1. MoTiV2S8 (Pmm2), S-site P (next to 2 Mo and 1 V), x_P = 6.25%: M06-SX (remark: doubtful) net spin magnetic moment per cell 1.029 μ_B, largest local magnetic moment (spin contribution) 1.159 μ_B
2. ZrP2S6 (P42/m), Pb substituting for P, 1 in 8: BLYP (remark: doubtful: it includes the strain energy of another functional's geometry) substitution energy E_sub 1.95 eV
3. Al6Ta (I4/mmm), (001) face, 14.3 Å thick film: r²SCAN+SOC vacuum work function 4.43 eV
4. arsenopyrite-type FeAsTe, (100) face, 11.2 Å thick film: WC (remark: doubtful: it includes the strain energy of another functional's geometry) surface energy 1.01 J m-2